crystal & space group & method & result \\
\hline
SrEuI$_2$F$_2$ & P4mm & HSE06 hybrid DFT & calculated smallest valence-to-conduction band separation at the same k-point 3.63 eV; calculated band gap in the presence of spin-orbit coupling 3.33 eV \\
MgHg$_2$S$_3$ & Imm2 & GW (G0W0 from r2SCAN) & calculated smallest valence-to-conduction band separation at the same k-point 1.73 eV; renormalisation factor Z at the valence-band maximum 0.74; renormalisation factor Z at the conduction-band minimum 0.78; calculated band gap in the presence of spin-orbit coupling 1.71 eV; calculated direct band gap with SOC 1.71 eV \\
HgCdS$_2$ & P3m1 & HSE06 hybrid DFT & calculated smallest valence-to-conduction band separation at the same k-point 1.18 eV; calculated band gap in the presence of spin-orbit coupling 1.16 eV; calculated direct band gap with SOC 1.16 eV \\
KMn(HCO2)3 & C2/c & HSE06 hybrid DFT & calculated smallest valence-to-conduction band separation at the same k-point 5.13 eV \\
C$_{10}$H$_{16}$BrCuN$_4$Se$_2$ & C2/c & r2SCAN+rVV10 & calculated smallest valence-to-conduction band separation at the same k-point 3.13 eV \\
K$_2$InCl$_5$·H$_2$O & Pnma & HSE06 hybrid DFT & calculated smallest valence-to-conduction band separation at the same k-point 5.08 eV; calculated band gap in the presence of spin-orbit coupling 5.08 eV \\
Ac$_4$O$_2$S$_3$F$_2$ & P$\bar{3}$m1 & r2SCAN meta-GGA & calculated smallest valence-to-conduction band separation at the same k-point 3.33 eV; calculated band gap in the presence of spin-orbit coupling 3.21 eV \\
Na3TaSe2S2 & Fmm2 & HSE06 hybrid DFT & calculated smallest valence-to-conduction band separation at the same k-point 2.68 eV; calculated band gap in the presence of spin-orbit coupling 2.65 eV; calculated direct band gap with SOC 2.65 eV \\